Calculated properties

AlRuTa (Imma, No. 74) by HSE06 -> atomic volume 15.1 A^3/atom